monoclinic HfO2 (P2_1/c, No. 14), point defect Co_{i}, spin state with total moment 2 μB for defect charge +1 and 1 μB for defect charge 0, metastable form of the defect at charge 0 by DFT-r2SCAN (remark: such energies were too low in their lab check) -> vertical excitation energy from the defect level to the CBM, initial charge state 0 1.93 eV